Calculated properties

When W on the Si site at the (101) twin boundary in MnP-type NiSi (0.99 at/nm² of solute) is calculated with r2SCAN (remark: not checked against measurements; a lower structure may exist), the segregation energy at the most favourable site relative to the corresponding bulk NiSi site, negative if bound is -1.39 eV.